First-principles data

r²SCAN gives a neutral B interstitial in La2Pd4GaAs3 [P-4m2] (30-atom cell) a largest host-atom relaxation distance of 0.805 angstrom.